First-principles data

single tungsten adatom on two pseudomorphic layers of Ag on W(110) by RPBE (remark: not checked against measurements; a lower site may have been missed; the adatom is metastable, as it's lower once it enters or rearranges the surface; the added element's arrangement is assumed) -> lowest hopping diffusion barrier 0.218 eV, exchange diffusion barrier with a surface atom 0.384 eV
B/1T-HfS$_2$ monolayer (single adatom) by HSE06//r²SCAN+rVV10 (remark: the same calculation in r2SCAN+rVV10 missed its lab check on barriers; the program warned about an electronic state; may depend on the cell and k-mesh) -> lowest hopping diffusion barrier 0.376 eV
Ge/1T-ZrS$_2$ monolayer (single adatom) by PBEsol (remark: the same calculation in r2SCAN+rVV10 missed its lab check on barriers) -> lowest hopping diffusion barrier 0.561 eV
Sb monomer on Ir(111) by r²SCAN+rVV10 (remark: this method missed its lab check on barriers) -> lowest hopping diffusion barrier 0.331 eV
one Ni adatom on strained Ag(111) (ε$_{xx}$ = ε$_{yy}$ = +3%) by RPBE (remark: not checked against measurements) -> lowest hopping diffusion barrier 0.041 eV
a single Re adatom on Zn(0001) by PBEsol (remark: the same calculation in r2SCAN+rVV10 missed its lab check on barriers; functionals disagree on its spin) -> lowest hopping diffusion barrier 1.161 eV
a single Ta adatom on Mo(211) by PBEsol (remark: the same calculation in r2SCAN+rVV10 missed its lab check on barriers) -> lowest hopping diffusion barrier 0.538 eV, hopping diffusion barrier E$_{hop}$ along the next-easiest direction after the easiest 2.790 eV, exchange diffusion barrier with a surface atom 1.281 eV
one Ag adatom on strained Rh(111) (ε$_{xx}$ = ε$_{yy}$ = +1.5%) by RPBE (remark: not checked against measurements) -> lowest hopping diffusion barrier 0.072 eV
Mn monomer on Hf(0001) by r²SCAN+rVV10 (remark: this method missed its lab check on barriers; the adatom is metastable, as it's lower once it enters or rearranges the surface; the slab's magnetism may be an artefact) -> lowest hopping diffusion barrier 0.122 eV
a single Co adatom on Al(111) with In in a quarter of its top layer by r²SCAN+rVV10 (remark: not checked against measurements; the adatom is metastable, as it's lower once it enters or rearranges the surface; functionals disagree on its spin; the added element's arrangement is assumed) -> lowest hopping diffusion barrier 0.696 eV, exchange diffusion barrier with a surface atom 0.602 eV
Pt monomer on Ru(10$\bar{1}$0) by RPBE (remark: the same calculation in r2SCAN+rVV10 missed its lab check on barriers; the slab's magnetism may be an artefact) -> lowest hopping diffusion barrier 0.403 eV, hopping diffusion barrier E$_{hop}$ along the next-easiest direction after the easiest 0.992 eV, exchange diffusion barrier with a surface atom 1.846 eV
isolated Zn atom on 2×1-reconstructed Ge(100) with each dimer atom capped by one H by rev-vdW-DF2 (remark: the same calculation in r2SCAN+rVV10 missed its lab check on barriers) -> lowest hopping diffusion barrier 0.079 eV, hopping diffusion barrier E$_{hop}$ along the next-easiest direction after the easiest 0.099 eV
Na monomer on Pt(100) by r²SCAN+rVV10 (remark: this method missed its lab check on barriers) -> lowest hopping diffusion barrier 0.173 eV
individual Ti atom on an uncovered TaC(100) substrate by rev-vdW-DF2 (remark: the same calculation in r2SCAN+rVV10 missed its lab check on barriers; functionals disagree on its spin) -> lowest hopping diffusion barrier 0.153 eV
Ru adatom on pseudomorphic 2 ML Rh/Cu(111) by RPBE (remark: not checked against measurements; the adatom is metastable, as it's lower once it enters or rearranges the surface; the adatom is partly embedded, or the surface buckles under it; probably depends on the cell's size; functionals disagree on its spin; the added element's arrangement is assumed) -> lowest hopping diffusion barrier 0.112 eV, hopping diffusion barrier E$_{hop}$ along the next-easiest direction after the easiest 0.112 eV
individual Zn atom on an uncovered GaAs(110) substrate by r²SCAN+rVV10 (remark: this method missed its lab check on barriers; a lower route may have been missed) -> lowest hopping diffusion barrier 0.626 eV, hopping diffusion barrier E$_{hop}$ along the next-easiest direction after the easiest 0.866 eV